{"formula": "Si at the symmetric Σ17 [001] tilt grain boundary with (530) boundary plane in bcc W", "case": "A = 0.88 nm² per solute", "xc": "r2SCAN", "remark": "not checked against measurements", "free-surface segregation energy from a substitutional site in bulk W (negative if bound) (solute at its most stable site on either fracture surface) [eV]": -2.98}